Computed values

Q: What does GGA-PBE give for TiWHf₂C₄ (C2/m, monoclinic)?
A: The N(E) within ~0.2 eV of E_F is 0.310 states/eV per atom.

Task: estimate the r2SCAN+D3(BJ) result for a nanosheet of NbTa₃S₈ (P3̄m1, trigonal) (1 layer) (remark: doubtful).
Answer: N(E) within ~0.2 eV of E_F 0.470 states/eV per atom

Q: What does r²SCAN give for Ca₈SrBa (P4/m, tetragonal)?
A: The N(E) within ~0.2 eV of E_F is 1.166 states/eV per atom.

Task: estimate the GGA-PBEsol result for the V₂SbTeS(010) surface (P2₁/m, monoclinic) (8.3 Å film).
Answer: N(E) within ~0.2 eV of E_F 0.971 states/eV per atom

Q: What does GGA-PBEsol give for the Al₃Au₃Ni₂(110) surface (P4mm, tetragonal) (4.6 Å film)?
A: The N(E) within ~0.2 eV of E_F is 0.564 states/eV per atom.

Task: estimate the LDA result for a thin (010)-oriented layer of Pt₃Sc₂Si₂ (about 13 Å thick).
Answer: N(E) within ~0.2 eV of E_F 0.420 states/eV per atom

Task: estimate the revPBE result for Ag₂ScLi₂ (C2/m, monoclinic).
Answer: N(E) within ~0.2 eV of E_F 0.452 states/eV per atom

Q: What does LDA give for NbHfC₂ (P4/mmm, tetragonal)?
A: The N(E) within ~0.2 eV of E_F is 0.304 states/eV per atom and the mean Fermi velocity ⟨v_F⟩ is 6.904 10⁵ m/s.